compound  space group  method  remark  result
tetragonal TlGdCu2F8  I422, #97  HSE06  -  computed band gap 3.8 eV
tetragonal Fe4Rh  I4/m, #87  r2SCAN  metallic, and in good metals electrons carry most of the heat  bulk over shear modulus 2.49; longitudinal sound speed 5.81 km/s; transverse sound speed 2.97 km/s; mean sound speed 3.33 km/s; Debye temperature 428 K; minimum lattice thermal conductivity 1.2 W/(m K)
Na2CeAs2  P-3m1  r²SCAN+rVV10  -  computed least direct gap 0.82 eV
triclinic MnC10O2N8H8  P-1, #2  r²SCAN+rVV10  -  gap slope with pressure -102 meV/GPa; computed gap slope with log volume 1.26 eV; computed least direct gap slope with log volume 1.24 eV; log moment slope with log volume 0.00; hydrostatic bulk modulus 12.4 GPa
monoclinic CaMg11Al  C2/m, #12  r2SCAN  -  elastic constant (C44) 35.1 GPa; elastic constant (C55) 26.5 GPa; elastic constant (C66) 24.6 GPa; elastic constant (C15) -0.3 GPa; elastic constant (C25) -3.1 GPa; elastic constant (C35) 0.6 GPa
cubic Co2IrGa  F-43m, #216  HSE06  -  computed band gap 0.0 eV
Sc2Ni5B4  C2  r2SCAN  -  electrons per atom (filled shells, Sc 3d) 1.8; band centre from the Fermi level (filled shells, Sc 3d) -2.68 eV; electrons per atom (filled shells, Ni 3d) 8.7; band centre from the Fermi level (filled shells, Ni 3d) -2.73 eV; electrons per atom (filled shells, B 2p) 2.8; band centre from the Fermi level (filled shells, B 2p) -4.37 eV
tetragonal Pd12P5  I4/m, #87  r2SCAN  -  electrons per atom (filled shells, Pd 4d) 9.1; band centre from the Fermi level (filled shells, Pd 4d) -3.56 eV; electrons per atom (filled shells, P 3p) 3.5; band centre from the Fermi level (filled shells, P 3p) -5.34 eV